Computed values

Calculations on willemite-II Si3N4 (I-43d, No. 220) (+3% uniaxial strain along [001], other dimensions held) with non-SCC DFTB (tight binding) yield a strain energy per atom of 12.61 meV atom⁻¹ and an applied uniaxial stress (σ > 0 for tension) of 13.90 GPa.